{"compound": "α-quartz silicon dioxide", "system": "F-Al pair (F(i)–Al(Si)), charge -1, spin 1/2, about C1 symmetry", "method": "DD-PBE0 on HSE06 geometries", "total aluminum spin population [electrons]": 0.00, "total fluorine spin population [electrons]": 0.21, "total oxygen spin population [electrons]": 0.81, "total silicon spin population [electrons]": -0.02}